Computed values

monoclinic Mn2Ni5Zn2 in C2/m by r²SCAN -> number of electrons in occupied 3d states per Mn atom 5.7, manganese 3d band centre (filled states only, Fermi level at zero) -2.80 eV, number of electrons in occupied 3d states per Ni atom 8.9, nickel 3d band centre (filled states only, Fermi level at zero) -2.08 eV, number of electrons in occupied 3d states per Zn atom 10, zinc 3d band centre (filled states only, Fermi level at zero) -7.50 eV
tetragonal Pd5Ag4Au in P4/mmm by r²SCAN -> imaginary part of the interband dielectric function at 0.5 eV 6.0, imaginary part of the interband dielectric function at 0.75 eV 13, imaginary part of the interband dielectric function at 1 eV 18, imaginary part of the interband dielectric function at 1.25 eV 18, imaginary part of the interband dielectric function at 1.5 eV 16, imaginary part of the interband dielectric function at 2 eV 13
NiCr11S16 in P-1 by r²SCAN -> volume dependence of the magnetic moment, ∂ln m/∂ln V 0.47, bulk modulus B 80.0 GPa
TbAl2 in Fd-3m by r²SCAN -> terbium 5d density of states at the Fermi energy per eV per terbium atom 1.18, aluminum 3p density of states at the Fermi energy per eV per aluminum atom 0.42
tetragonal HfMoAg in P4/nmm by r²SCAN -> imaginary part of the interband dielectric function at 3 eV 20, imaginary part of the interband dielectric function at 5 eV 8.3
monoclinic C6H16Cl4MnN2 in P21/m by r2SCAN+rVV10 -> average QTAIM charge of N -1.08 e, average QTAIM charge of H 0.15 e, average QTAIM charge of Mn 1.36 e, average QTAIM charge of C 0.24 e, average QTAIM charge of Cl -0.75 e
tetragonal LaAcCuO4 in I4mm by r2SCAN+U -> largest local spin moment inside an integration sphere 0.60 μB
orthorhombic HfNbCr in Imma by r²SCAN -> average atomic basin volume of hafnium from Bader analysis 16.7 Å3, average atomic basin volume of niobium from Bader analysis 20.3 Å3, average atomic basin volume of chromium from Bader analysis 16.8 Å3
monoclinic La2MoSiO8 in P21/c by HSE -> theoretical smallest direct gap 4.16 eV, bandgap calculated with spin–orbit coupling (SOC) 4.14 eV
orthorhombic La3Bi2Se in Immm by r2SCAN+rVV10 -> bismuth 6p band centre (filled states only, Fermi level at zero) -2.35 eV, number of electrons in occupied 4p states per Se atom 4.6, selenium 4p band centre (filled states only, Fermi level at zero) -4.19 eV
rhombohedral SrAg2Se2 in R-3m by r²SCAN -> r²SCAN bandgap excluding SOC 0.38 eV
MgZrZn10 in Pmmm by r²SCAN -> imaginary part of the interband dielectric function at 3 eV 27, imaginary part of the interband dielectric function at 5 eV 4.9
SrAg8Ga4 in I4/mmm by r²SCAN -> plasma energy 5.28 eV, v_F,rms 8.37 ×10⁵ m/s, ρ_0 × λ 16.0 ×10⁻¹⁶ Ω m², smallest principal plasma frequency 4.75 eV, largest principal value of ω_p 6.21 eV, resistivity × MFP along the best axis 11.8 ×10⁻¹⁶ Ω m²
tetragonal Mn3Ni2 in P4/mmm by r²SCAN -> number of electrons in occupied 3d states per Mn atom 5.6, manganese 3d band centre (filled states only, Fermi level at zero) -3.23 eV, number of electrons in occupied 3d states per Ni atom 8.8, nickel 3d band centre (filled states only, Fermi level at zero) -2.89 eV
orthorhombic Ti2Ru3Si in Cmmm by r²SCAN -> unscreened intraband plasma energy 2.35 eV, minimum unscreened plasma energy over polarizations 1.97 eV, energy of the lowest plasmon mode 19.77 eV, solar absorptivity of the opaque material 45 %, visible light transmittance of a 10 nm film 12 %, width of the hyperbolic region 0.00 eV
rhombohedral CaSn2Sb2 in R-3m by r2SCAN+rVV10 -> number of electrons in occupied 5s states per Sn atom 1.7, tin 5s band centre (filled states only, Fermi level at zero) -7.34 eV, number of electrons in occupied 5p states per Sn atom 2.3, number of electrons in occupied 5s states per Sb atom 1.7, antimony 5s band centre (filled states only, Fermi level at zero) -9.98 eV, number of electrons in occupied 5p states per Sb atom 4.0
monoclinic Sc6PTe3Se2 in C2/m by r²SCAN -> L* value 58, CIELAB a* (+ red, − green) 6, b* 2, C*_ab 7
ThCr2Si2-type NdCo2Si2 by r²SCAN -> wavelength at the reflectance minimum 440 nm, reflectance at the dip 37 %
monoclinic Cs3La2ErTe6 in C2/m by r2SCAN+rVV10 -> m_e* at 3° from the ab-plane normal 0.63 m_e, electron mass transverse to that direction 0.50 m_e
trigonal RbHgScF6 in P312 by r2SCAN + spin-orbit coupling -> spin splitting of the valence band 27 meV, conduction-electron spin splitting 0.00 meV
tetragonal NbIrAl2 in P4/mmm by r²SCAN -> average interband ε₂ between 800 and 2500 nm 27
orthorhombic Sc3HfPt4 in Pmmm by r²SCAN -> theoretical band gap 0.00 eV
monoclinic Pt3Cu8 in C2/m by r²SCAN -> worst-axis ρ_0λ 13.4 ×10⁻¹⁶ Ω m²
C10H11F4N3O6 in C2 by r2SCAN+rVV10 -> theoretical smallest direct gap 4.80 eV